Simulation summary

| crystal | case | functional | remark | result |
|---|---|---|---|---|
| alpha-quartz silica | Ga-Ge pair (Ga_Si–Ge_Si), charge 0, spin 1/2, about C1 symmetry, nucleus: O with 1 Ge at 1.81 Å and 1 Ga at 2.01 Å, with the most spin | DD-PBE0 on HSE06 geometries | HSE06, which gave the structure, may spread the hole too far | isotropic ¹⁷O hyperfine coupling a -62.3 MHz; axial ¹⁷O hyperfine coupling b (A∥ = a + 2b) -139 MHz; quadrupole coupling eQVzz/h of ¹⁷O -14.6 MHz; net spin on the atom (in its Voronoi cell) 0.957 electrons |
| m-hafnium oxide | Zr-O pair (Zr_Hf–O_i), charge -1, spin 1/2, about C1 symmetry, nucleus: O with 2 Hf at 2.04 to 2.14 Å and 1 Zr at 2.06 Å, 2.52 Å from the atom with the most spin | HSE06 | this charge is never the stable one | principal ¹⁷O hyperfine value (smallest in size) -2.08 MHz; principal ¹⁷O hyperfine value (middle in size) -2.17 MHz; principal ¹⁷O hyperfine value (largest in size) -18.9 MHz; core-polarization part of the isotropic ¹⁷O hyperfine coupling 4.45 MHz |